ordered Ga₂Se₁.₅Te₁.₅ in Cm, (010)-oriented surface, 8.1 Å thin film by r²SCAN+rVV10 => E_vac − E_VBM 5.73 eV
barium chromate(VI) in I4₁/amd, (110)-oriented surface, 5.6 Å thin film by AM05 => E_vac − E_VBM 6.39 eV